First-principles data

hydroxylated β-Ga2O3(010), with 5.8 terminal OH and 5.8 bridging OH per nm², reaction O-Sn(NMe2)3* + H2O → O-Sn(NMe2)2(OH)* + HNMe2 (co-reactant's ligand exchange; following O-H* + Sn(NMe2)4 → O-Sn(NMe2)3* + HNMe2; the grafted Sn is bonded to one O and one OH of the surface), 1.37 nm² cell by r²SCAN+rVV10 (remark: the reference surface relaxed to a lower form; the saddle may be that of another motion) → transition-state interatomic distance of the Sn–N bond broken in the reaction 2.06 Å, lower bound on the magnitude of the imaginary frequency at the transition state 231 cm-1